Calculated properties

formula & symmetry & case & functional & remark & result \\
\hline
otherwise H-covered Si(001)-2×1, with its top layer of Ge & - & reaction Ga(C2H5)2* → GaH(C2H5)* + C2H4(g) (β-hydride elimination; the group's β H atom goes to the Ga atom that bore the alkyl) at the two atoms of one dimer (Ge-Ga(C2H5)2 and Ge-H), 2.36 nm² cell & transition-state theory on rev-vdW-DF2//r2SCAN+rVV10 & not checked against measurements; the products lie above the transition state & barrier-crossing rate constant at 400 °C expressed as log10(k/s⁻¹) 3.5; barrier-crossing rate constant at 600 °C expressed as log10(k/s⁻¹) 5.5; barrier-crossing rate constant at 800 °C expressed as log10(k/s⁻¹) 6.8; barrier-crossing rate constant at 1000 °C expressed as log10(k/s⁻¹) 7.7 \\
a-In–Ga–Zn–O with cation ratio In:Ga:Zn = 2:1:2 & - & Ga atom (bonded to 5 O; 3.66 Å from the defect) at an O vacancy (charge +2; the missing O was bonded to 2 In and 1 Zn; nearest metals In at 2.3 Å, Zn at 2.6 Å, Zn at 2.8 Å, In at 2.9 Å and Zn at 3.2 Å) & r2SCAN & such values missed their lab check; a learned potential made the glass & gallium-71 quadrupolar coupling C_Q -22.3 MHz; η (EFG) 0.78 \\
Ta_Ga-doped α-Ga₂O₃ (R-3c) at 6.25% Ga-site occupancy (2.6×10^21 cm^-3) & - & periodically doped with neutral impurities, r2SCAN cell parameters from before doping, excluding SOC & HSE06 on r2SCAN geometries & not checked against measurements; dopant states pin the Fermi level, so the carrier count is an estimate & εF − εc 0.455 eV \\
(111) face of bare silver & - & ordered monolayer of the alkyne C20H38 (R-C≡CH → RCC* + ½ H2, R = octadecyl), coverage 5.56 molecules nm⁻², 2 per surface cell & optB88-vdW on rev-vdW-DF2 geometries & this kind of calculation missed its lab check; such changes were mostly too negative; noisy by about 0.05 eV & coating-induced work function change -1.58 eV \\
the reaction SiHCl3* → SiHCl2* + Cl* on Si-terminated CoSi2(111) precovered with 0.7 iPr-dad per nm² & - & 1.49 nm² cell, iPr-dad: 1,4-diisopropyl-1,4-diazabutadiene & RPBE//rev-vdW-DF2 & the clean surface's cell may differ in width & difference in gas-referenced transition-state energy between the covered and clean surfaces (covered − clean) -0.26 eV \\
amorphous In-Ga-O with In:Ga = 1:5 & - & Ga atom (bonded to 5 O at 1.87 to 2.11 Å), no defects, quench #6 & r2SCAN with semicore states & such values missed their lab check; a learned potential made the glass & gallium-71 quadrupolar coupling C_Q 14.1 MHz \\
4H-silicon carbide & - & defect pair of S replacing C and interstitial F (S_C–Fᵢ), 4H polytype, charge 0, spin 1/2, on the hexagonal site of C, about Cs symmetry, nucleus: C with 4 Si at 1.84 to 1.88 Å, 1.84 Å from the atom with the most spin & PBEsol on HSE06 geometries & probably depends on the cell's size; a mean over unlike nuclei or directions & isotropic HFCC for ¹³C 40.8 MHz; axial component b of the carbon-13 hyperfine tensor (A∥ = a + 2b) 0.56 MHz; spin density integrated over the atom's Voronoi cell 0.024 electrons \\
free-standing (101) slab of polar orthorhombic (Pca21) Hf₀.₅Zr₀.₅O₂ with 8 cation layers & - & polar axis along c, alternating Hf and Zr planes, 3 NH₃ adsorbed per 37 Å² surface cell on each side & r2SCAN+rVV10 & not checked against measurements; it may have no barrier to the lower form; only metastable & mean cation q_Bader (cation layer 7 from the +P face) 2.66 e; mean cation q_Bader (cation layer 8 from the +P face) 2.63 e \\
polar orthorhombic (Pca21) HfO₂ with La on 3.12% of the cation sites and P on 3.12% of the cation sites & - & cell relaxed to zero stress, single Hf₃₀LaPO₆₄ SQS, all units switched together through Pbcm, oxygen penetrating the cation planes & r2SCAN+rVV10 & not checked against measurements & barrier height for polarization switching 171.4 meV per formula unit; energy of the switched state relative to the initial state, with the dopant sites unchanged 7.8 meV per formula unit; spontaneous polarisation along c, taken as half the switched charge 73.5 μC/cm² \\
wurtzite AlN & P63mc & Ge on Al's site next to Ti on Al's site, charge +1, spin 1/2, about Cs symmetry, nucleus: N with 3 Al at 1.87 to 1.90 Å and 1 Ti at 1.95 Å, 1.95 Å from the atom with the most spin, mean of 2 alike & DD-PBE0 on HSE06 geometries & - & ¹⁴N Fermi contact hyperfine constant -2.69 MHz; ¹⁴N anisotropic hyperfine constant b (A∥ = a + 2b) 0.44 MHz; ¹⁴N nuclear quadrupole coupling constant -0.89 MHz; spin density integrated over the atom's Voronoi cell 0.001 electrons \\
TiSi2 & Fddd & Sb migration by the vacancy mechanism, on Si's site, paired with a vacancy of Si, axes a < b < c & PBEsol on r2SCAN geometries & not checked against measurements & Eb(solute–vacancy), with Eb > 0 for attraction 0.51 eV \\
InN (indium(III) nitride) & - & interstitial Au (Auᵢ) & DD-RSH-CAM & a lower state may be missing; a further charge may be stable; this method missed its lab check & most positive thermodynamically stable charge state 1 e; lowest stable charge state 0.00 e \\
AlH(CH₃)₂* → AlH(CH₃)* + CH₃* on Cp-precovered (3.7 nm⁻²) Al/Ni-terminated NiAl(110) & - & surface cell area 1.64 nm² & rev-vdW-DF2 & the barrier may be far too high, as the path may not begin at the reactant's lowest pose & transition-state Al–C bond length for the bond being broken 2.76 Å; abs(ν_imag) at the TS, rigid slab 68 cm^-1; net atomic Bader charges summed over the adsorbate in the transition state -0.05 e; ΔZPE‡ (forward) 0.00 eV \\
zinc-blende GaAs & F-43m & interstitial W, charge +3, spin 3/2, about Td symmetry, nucleus: As with 4 Ga at 2.45 to 2.47 Å, 6.33 Å from the atom with the most spin, mean of 24 alike & PBEsol on HSE06 geometries & the isotropic part lacks core polarization; in a test radical the isotropic part was over 25% off the all-electron value & A_iso(⁷⁵As) 0.69 MHz; b(⁷⁵As) (anisotropic hf term, A∥ = a + 2b) 0.55 MHz \\
amorphous In-Ga-Zn oxide (In:Ga:Zn = 2:3:1) & - & Ga atom (neighbours O at 1.85, 1.87 and 1.88 Å; H at 1.55 Å; nearest metal Ga at 2.95 Å; 1.55 Å from the defect) at an O vacancy holding two H (charge 0; as two H on metals; the missing O was bonded to 1 In, 2 Ga and 1 Zn; nearest metals Ga at 2.0 Å, Ga at 2.2 Å, In at 2.3 Å, Zn at 2.8 Å and Ga at 3.4 Å) & r2SCAN & such values missed their lab check; a learned potential made the glass & gallium-71 quadrupolar coupling C_Q -19.5 MHz; η (EFG) 0.74 \\
Al3Li & Pm-3m & interstitial N next to a vacancy of Li & r2SCAN & not checked against measurements; may not be converged with the cell's size & E_f − E_f,min for N sites, Al-rich limit bounded by zero native defect formation energy 0.55 eV; E_f − E_f,min for N sites, Li-rich limit bounded by zero native defect formation energy 0.92 eV; ΔEf relative to the most stable N site (midpoint chemical potentials) 0.74 eV \\
solid Fe2(C2H4OSe2)(CO)6 (C2H4OSe2 has SMILES [Se-]COC[Se-]) & - & molecular crystal, space group P21, 2 formula units per primitive cell, an ordered model of a disordered crystal & rev-vdW-DF2 & - & shortest intermolecular Fe···O distance 3.82 Å \\
[Ce(C₂H₅NO₂)(OH)(H₂O)₅]3+ = [CeO(C₂H₅NO₂)(H₂O)₅]2+ + H+ (aqueous) & - & ligand, in any protonation state: glycinate & ωB97M-V/C-PCM//B3LYP-D4 with no outer waters and a literature proton hydration energy & the same calculation in ωB97M-V/SMD missed its lab check & pK_a at 25 °C -6.7 \\
a-Al₂O₃ with OH coverage of 7.2 nm⁻² & - & C atom (in a molecule with no bond to the surface; bonded to 3 C and Ru; one of 2 alike) of intact adsorbed tricarbonyl(2,3-dimethylbutadiene)ruthenium, surface coverage 0.90 nm⁻² & r2SCAN ΔSCF on r2SCAN+rVV10 geometries & not checked against measurements; one small patch, and a learned potential made the glass; the surface is metastable, as it has a lower form & core-level C 1s binding-energy shift (relative to C bonded to 3 C and Ru in gaseous Ru(dmbd)(CO)3) -0.47 eV; initial-state part of the C 1s shift (relative to C bonded to 3 C and Ru in gaseous Ru(dmbd)(CO)3) 0.28 eV; final-state (screening) part of the C 1s shift (relative to C bonded to 3 C and Ru in gaseous Ru(dmbd)(CO)3) -0.75 eV \\
A-lanthana & - & defect pair of Sr replacing La and interstitial H (Sr_La–Hᵢ), charge 0, C1 symmetry, local vibrational mode: the 2nd highest of 3, a bend or wag of H across its bond to O & r2SCAN & - & harmonic wavenumber 1128 cm^-1; harmonic frequency with the defect's H replaced by D 803 cm^-1 \\
a single S adatom on Cu(110) & - & - & RPBE & not checked against measurements & adatom binding energy relative to the free atom (negative = bound) -4.366 eV \\
2H-MoTe2 (P63/mmc) with W on 4.17% of the Mo sites (5.4×10²⁰ cm⁻³) & - & bulk layered crystal, periodic array of neutral dopants, at the undoped r2SCAN+rVV10 lattice, no spin-orbit coupling & TASK on r2SCAN+rVV10 geometries & not checked against measurements & number of free carriers each dopant contributes to the host bands 0.00 \\
quartz (silicon dioxide) & P3₂21 & defect pair of Ga replacing Si and interstitial Li (Ga_Si–Liᵢ), charge -1, spin 1/2, about C1 symmetry, nucleus: Li with 4 O at 1.80 to 2.05 Å and 1 Si at 2.63 Å, part of the defect, 2.74 Å from the atom with the most spin & HSE06 & this charge is never the stable one & ⁷Li principal hyperfine coupling constant of smallest magnitude 0.40 MHz; ⁷Li A-tensor eigenvalue with the second-largest absolute value 1.21 MHz; ⁷Li principal hyperfine coupling constant of largest magnitude 3.49 MHz \\
electron-impact dissociative attachment of AsH₂(NiPr₂) gas forming AsH(NiPr₂) and H⁻ & - & - & ωB97M-V//ωB97X-D3(BJ) & not checked against measurements & minimum energy thermochemically required for the reaction at 0 K 1.99 eV \\